Simulation summary

With DFT-LDA, we obtain for ScInN2 in R3m a softest optical mode frequency at q = 0 (negative if unstable) of 107.0 cm^-1.